| Crystal | Symmetry | Functional | Remark | Result |
|---|---|---|---|---|
| La$_4$RuCd | F$\bar{4}$3m | DFT-r2SCAN | - | electric field gradient V$_{zz}$ at Ru 6.48 ×10²¹ V/m²; electric field gradient asymmetry η at the ruthenium nucleus 0.00; magnitude of the Ru quadrupole coupling constant 72.1 MHz; frequency of the uppermost Ru NQR line 21.6 MHz; electric field gradient V$_{zz}$ at Cd -0.97 ×10²¹ V/m²; electric field gradient asymmetry η at the cadmium nucleus 0.00 |
| ScVCl$_6$ | C2/c | r2SCAN+U+rVV10 | - | formation enthalpy -2.0 eV atom⁻¹ |
| Fr$_2$ZrAg$_2$Po$_4$ | C222 | r2SCAN+rVV10 | - | atomic volume 39 A^3/atom |
| LaZrSb | P4/nmm | r2SCAN+rVV10 | metallic, and in good metals electrons carry most of the heat | Pugh's ductility index (B/G) 1.99; longitudinal speed of sound 4.28 km s⁻¹; transverse sound velocity 2.34 km s⁻¹; average sound speed v$_{avg}$ 2.61 km s⁻¹; Debye temperature 256 K; lower limit of lattice thermal conductivity 0.54 W/mK |